Calculated properties

According to harmonic transition-state theory on RPBE//rev-vdW-DF2, CH3C(CH)CH* → CH3CCH* + CH* on W(110) has a log10 of the forward rate constant in s⁻¹ (200 °C) of 10.9, a log10 of the forward rate constant in s⁻¹ (300 °C) of 11.3, a log10 of the forward rate constant in s⁻¹ (400 °C) of 11.5 and a log10 of the backward rate constant in s⁻¹ (300 °C, per site at unit coverages) of -3.2.